Compound, Space group, measured, Theory, Remark, Formation energy per atom [eV/atom]
La3LuSe6, Pnnm, -, vdW-DF3-opt2, -, -2.0
AlB2-type zirconium diboride, -, formation enthalpy = -76 kcal/mol, r2SCAN, -, -1.1
rock-salt lithium chloride, -, "formation enthalpy = -408.8 kJ/mol (cubic, 298 K)", r2SCAN+D3, -, -2.1
terbium iron garnet (Tb3Fe5O12), -, -, LDA, -, -2.4
Sr(OH)2, Pnma, "formation enthalpy = -228.7 kcal/mol, or -1.983 eV/atom (298 K)", PBE, -, -1.8
orthorhombic barium orthosilicate, -, formation enthalpy = -2287.8 kJ/mol (298 K), PBE0, -, -3.1
Fe2Ge3, P-4c2, -, PBE0, -, 0.2
CsSnI3, Pnma, -, MS2, it relaxed far from the starting structure, -1.0
half-Heusler yttrium platinum antimonide, -, -, r2SCAN+D4, -, -1.4
wurtzite-derived zinc silicon nitride, -, -, revTPSS, -, -0.8
cobalt ferrite (CoFe2O4), Imma, CoFe2O4 (Fd-3m): formation enthalpy = -1087.8 kJ/mol, PBE+D3, D3 may have made this false, -1.2
spinel mercury indium sulfide, -, -, r2SCANh, -, -0.7
zinc-blende GaSb, F-43m, "formation enthalpy = -41.8 kJ/mol, or -0.217 eV/atom (298 K)", "MACE-MPA-0 (a learned potential that was trained on PBE), at its own relaxed structure and not DFT's", -, -0.2
phosphorus pentaselenide (P2Se5), P21/c, -, SCAN, -, 0.0
perovskite samarium scandate, -, -, revTPSS, -, -3.6
cadmium antimonide (CdSb), Pbca, formation enthalpy = -14.4 kJ/mol (298 K), "MACE-MPA-0 (a learned potential that was trained on PBE), at its own relaxed structure and not DFT's", -, 0.0
lanthanum dititanate (La2Ti2O7), P21, -, HSE06+D3, -, -3.5
gamma-InSe, R3m, "formation enthalpy = -118 kJ/mol (rhombohedral, 298 K)", r2SCAN+D4, -, -0.7
spinel cadmium indate, -, -, PBE, -, -1.4
cotunnite-type lead bromide, -, "formation enthalpy = -66.2 kcal/mol, or -0.957 eV/atom (PbCl2 type, 298 K)", BEEF-vdW, -, -1.0
monoclinic gallium(III) sulfide, Cc, formation enthalpy = -122.8 kcal/mol (298 K), rVV10, -, -0.7
cesium chromate (Cs2CrO4), Pnma, formation enthalpy = -341.57 kcal/mol (298 K), SCAN, -, -2.2
Zn2SiO4, R-3, "formation enthalpy = -1584 kJ/mol (willemite, 298 K)", BLYP, -, -2.1
cubic indium arsenide, F-43m, formation enthalpy = -58.6 kJ/mol (298 K), PBEsol, -, -0.2
B2 cesium auride, -, -, revPBE+D3, -, -0.1
FeB-type lanthanum monosilicide, -, formation enthalpy = -130 kJ/mol (298 K), SCAN, -, -0.8
Pb4(BO3)2(SO4), P21/c, -, PBE, -, -1.7
SmPd2Al3, P6/mmm, -, PBE, -, -0.8
ZnAl2O4 spinel, Fd-3m, formation enthalpy = -2071 kJ/mol (298 K), vdW-DF3-opt2, -, -2.8
MoSi2-type OsAl2, -, -, B3LYP, -, -0.8
Tl4PbTe3, I4/mcm, -, r2SCAN, -, -0.4
B27-titanium monoboride, -, formation enthalpy = -167.2 kJ/mol (SHS calorimetry), r2SCAN+D3, -, -0.9